Simulation summary

According to HSE06 hybrid DFT, a missing As atom with added F near the Al₂O₃-on-Ga-terminated-GaAs(001) interface (depth 1.7 Å in GaAs from interface 1, upper cation-terminated GaAs(001)/Al₂O₃ interface) (remark: one site in one model; the defect moves or rebonds away from this site; includes a wider rearrangement of the stack; its depth differs with its charge; not checked against measurements) has a binding energy (positive if bound) relative to interstitial F 8.4 Å into the GaAs (Fermi level at the CBM of GaAs) of 1.43 eV.